Computed values

Crystal	Symmetry	System	Functional	Remark	Highest Γ-point phonon frequency [1/cm]
TaNb2Au6In3	Cmmm, no. 65	-	DFT (PBEsol)	without LO-TO splitting	191
Tl2MnCl5Br	I4mm, no. 107	lattice fixed to that of Cs2MnCl5Br	r2SCAN meta-GGA	without LO-TO splitting	329
Hf2GeN4	I-42d	-	DFT (PBEsol)	without LO-TO splitting	777
La6Al2O	Fm-3m, no. 225	-	r2SCAN meta-GGA	without LO-TO splitting	272